Computed values

tetragonal InPd6Cr (P4/mmm, no. 123), +1.5% uniaxial strain parallel to [100]
functional: GAM
magnetic moment per atom: 0.00 μB/atom

trigonal Nb3TiS4Se4 (P3m1, no. 156), under an applied pressure of 6 GPa
functional: vdW-DF-cx
magnetic moment per atom: 0.00 μB/atom

trigonal Ni2SrO6 (P-31m, no. 162), same cell size and shape as SrPt2O6
functional: TM
magnetic moment per atom: 0.22 μB/atom

tetragonal CoAu2Nb (P4/mmm, no. 123)
functional: DFT (PBEsol)
magnetic moment per atom: 0.42 μB/atom

tetragonal Pt9MnY2 (I4/mmm, no. 139)
functional: DFT (PBEsol)
remark: not the ground state
magnetic moment per atom: 0.35 μB/atom

orthorhombic VMgO3 (Cmcm, no. 63), (010)-plane biaxial strain: -2%
functional: DSH
magnetic moment per atom: 0.20 μB/atom

Ca2Co3Cd (R-3m), spins parallel
functional: DFT (PBEsol)
magnetic moment per atom: 0.56 μB/atom

hexagonal FeMnGe (P63/mmc, no. 194)
functional: DFT (PBEsol)
magnetic moment per atom: 0.89 μB/atom

Mg2VSb3 (Cmc21), on the lattice of Mg2PSb3
functional: DFT (PBEsol)
magnetic moment per atom: 0.22 μB/atom

tetragonal AlCo6Ni (P4/mmm, no. 123)
functional: PBEsol+SOC
magnetic moment per atom: 1.17 μB/atom

orthorhombic Ni6PdIr2Fe3 (Pmm2, no. 25), same cell size and shape as Fe3Co2PdNi6
functional: DFT (PBEsol)
magnetic moment per atom: 1.02 μB/atom

cubic AlHgCoRh (F-43m, no. 216), same cell size and shape as RhCoZnAl
functional: hybrid DFT (HSE06)
magnetic moment per atom: 0.00 μB/atom

tetragonal AlNiFe2C (P4/mmm, no. 123)
functional: DFT (r2SCAN)
magnetic moment per atom: 0.80 μB/atom

trigonal MnCaTeSO8 (P3m1, no. 156)
functional: DFT (PBEsol)
magnetic moment per atom: 0.42 μB/atom

rhombohedral Ni2In3Co2 (R3m, no. 160)
functional: DFT (r2SCAN)
magnetic moment per atom: 0.57 μB/atom

NiRe2O8 (P-3), spins parallel
functional: HSE12s
magnetic moment per atom: 0.18 μB/atom